Compound; Space group; Theory; ΔH_f [eV atom⁻¹]
Cu₂Nb; I4/mmm, No. 139; HSE06; 0.1